First-principles data

SnS$_2$ (tin disulfide) (R-3m), Ge atom occupying a Sn lattice site (GeSn) (site 1 of 2), substituted fraction x = 1/12 by DD-r2SCANH -> theoretical widest DOS gap near the Fermi level E$_F$ 2.248 eV, theoretical HOMO-LUMO energy gap ΔE$_{HL}$ 2.248 eV [experiment: SnS2 (P-3m1): band gap 2.1 eV (n-type)]
Cs2TeI6 (Fm-3m), neutral H interstitial, 36-atom cell by DFT-HSE06 -> theoretical widest DOS gap near the Fermi level E$_F$ 1.044 eV, theoretical HOMO-LUMO energy gap ΔE$_{HL}$ 0.000 eV [experiment: undoped Cs2TeI6 (Fm-3m): optical gap 1.59 eV (approximate, UV-visible diffuse reflectance)]
trirutile nickel tantalate(100) slab, 9.5 Å slab by r2SCAN+rVV10 -> surface energy 1.60 J/m²
B1 magnesium telluride by MS1 -> theoretical E$_{gap}$ 0.80 eV [experiment: MgTe (phase not stated): band gap 3.5 eV (approximate)]
AgBi$_2$F$_8$ (C2/m) by GAM -> D(E) averaged from about 0.4 eV below to about 0.4 eV above E$_F$ 0.367 states/eV per atom
Sn3GeSSe7 (Cm), sheet, 2 layers by HISS (remark: doubtful) -> VBM depth below vacuum 6.66 eV
MnCN$_2$ (manganese carbodiimide) (R-3m), O atom occupying a N lattice site (ON), substituted fraction x = 1/16 by DFT-HSE06 (remark: doubtful) -> net spin magnetisation per cell 0.000 Bohr magnetons, maximum local spin moment 4.490 Bohr magnetons
BaMgAu$_2$Al$_2$(11-20) slab (P-3m1), 4.5 Å slab by DFT-r2SCAN -> workfunction 3.58 eV